Simulation summary

- Tl4InBr5 [I4/m], (100) surface, 15.5 Å film: HSE06 IP 5.57 eV
- YInI<sub>6</sub> [C2, No. 5], nanosheet, 3 layers: r2SCAN IP 6.72 eV
- SrLaAuSTe2 [Cmcm], (010) surface, 21.6 Å film: HISS+SOC IP 4.06 eV
- barium aluminum sulfide (BaAl<sub>2</sub>S<sub>4</sub>), (100) thin film, about 8 Å thick (on the ordered crystal's own axes), with Se for the outermost S: TASK IP 6.57 eV
- lead hafnium oxide (PbHfO<sub>3</sub>) [P2<sub>1</sub>/m, No. 11], (010) surface, 6.9 Å film: HSE06 IP 6.18 eV
- Cd<sub>3</sub>Hg<sub>2</sub>SeTe<sub>4</sub>(11-20) surface [R3m, No. 160], 9.1 Å film: HSE06 IP 5.66 eV
- Pb<sub>3</sub>Sn<sub>2</sub>S<sub>4</sub>Se(100) surface [I4mm, No. 107], 4.2 Å film: HISS+SOC IP 5.37 eV
- ordered Mg<sub>0.5</sub>Cd<sub>0.5</sub>Te(110) surface [Pmc2<sub>1</sub>, No. 26], 11.9 Å film: r2SCAN IP 5.82 eV
- Zr<sub>3</sub>S<sub>2</sub>Se<sub>4</sub>, neutral S<sub>Se</sub> (site 2 of 2) in a sheet, 27-atom cell: r2SCAN IP 6.20 eV
- FrCdI<sub>3</sub>(110) surface [C2/m, No. 12], 17.4 Å film: r2SCAN IP 6.21 eV
- CdNiF4, (010) film, about 10 Å thick ({110} on the underlying tetragonal axes), with Br for the outermost F: r2SCAN IP 5.62 eV
- Hf<sub>2</sub>TiSiC<sub>4</sub>(11-20) surface [P3m1, No. 156], 6.8 Å film: optB88-vdW IP 3.42 eV
- Ga3AlPAs3 [P3m1], (11-20) surface, 7.9 Å film: AM05 IP 5.21 eV
- Al<sub>5</sub>PAsSb<sub>3</sub>(100) surface [Imm2, No. 44], 8.4 Å film: r2SCAN IP 5.05 eV
- PbB<sub>2</sub>Se<sub>4</sub>(100) surface [I422, No. 97], 3.7 Å film: LDA IP 5.44 eV
- Tl<sub>2</sub>CdGeS<sub>4</sub>(001) surface [I-42m, No. 121], 6.5 Å film: LDA IP 5.59 eV
- thallium(III) oxychloride (TlOCl) [Pmmn, No. 59], nanosheet, 3 layers: HSEsol IP 8.39 eV
- CdCl2-type cobaltous chloride, nanosheet, 1 layer: rev-vdW-DF2 IP 6.38 eV
- MgZn4S4Te [R3m], (11-20) surface, 7.9 Å film: PBEsol IP 5.54 eV
- ordered HfS<sub>1.6</sub>Se<sub>0.4</sub> [C2/m, No. 12], nanosheet, 2 layers: LDA IP 6.25 eV
- AlB<sub>2</sub>PAs<sub>2</sub>(100) surface [Imm2, No. 44], 3.5 Å film: r2SCAN IP 5.80 eV
- triberyllium dinitride (Be<sub>3</sub>N<sub>2</sub>), (10-10) thin film, about 7 Å thick: HISS IP 6.16 eV
- hexagonal cadmium(II) telluride(10-10) surface, 7.9 Å film: LDA IP 5.52 eV [expt.: CdTe (phase not stated): ionisation energy 5.78 eV (photothreshold)]
- Al<sub>3</sub>PAs<sub>2</sub>(010) surface [Cmc2<sub>1</sub>, No. 36], 10.3 Å film: LDA IP 5.50 eV
- Ag<sub>2</sub>HgSnS<sub>3</sub>Te(010) surface [Cm, No. 8], 8.2 Å film: HSE06 IP 6.52 eV
- ZrSe<sub>2</sub>Br<sub>2</sub> [P-1, No. 2], nanosheet, 1 layer: SCAN+rVV10 IP 6.14 eV
- ordered Cd<sub>0.8</sub>Zn<sub>0.2</sub>S, (010) thin film, about 10 Å thick ({110} on the underlying cubic axes), with Se for the outermost S: LDA IP 5.81 eV
- In4GaP4As [I-4m2], (100) surface, 6.2 Å film: vdW-DF2 IP 5.29 eV
- AgMnSe2 [R3m], (11-20) surface, 7.3 Å film: PBEsol (remark: not the ground state) IP 4.90 eV
- InGa<sub>3</sub>TeSe<sub>3</sub> [Cm, No. 8], nanosheet, 2 layers: rVV10 (remark: doubtful) IP 5.55 eV
- LaTlSeTe(11-20) surface [R3m, No. 160], 6.7 Å film: MVS IP 4.41 eV
- CaAg<sub>2</sub>S<sub>2</sub>(11-20) surface [P-3m1, No. 164], 4.1 Å film: HISS IP 5.56 eV